DFT results

## FeCs2F6(11-20) surface in P-3m1, No. 164, film 6.1 angstroms in thickness
r2SCAN results
magnetization M: 0.44 Bohr magnetons per atom

## Ir7Fe5 in Cmmm, No. 65
HSEsol results
remark: not the ground state
electronic density of states near the Fermi level (within about 0.4 eV): 0.563 states/eV per atom
spin polarization near the Fermi level: -3.32 %
maximum spin magnetic moment on a single atom: 3.509 μ_B